SnS2 (tin disulfide), nanosheet by revPBE+D3(BJ) => ionization energy 6.6 eV